Calculated properties

With r²SCAN, with a core hole, we obtain for ordered SeBr₁.₅Cl₁.₅ in No. 2 (element: Se) a mean Se 3d5/2 core-level binding energy from core-hole calculations of 56.00 eV and a maximum Se 3d5/2 BE difference between sites of 0.93 eV.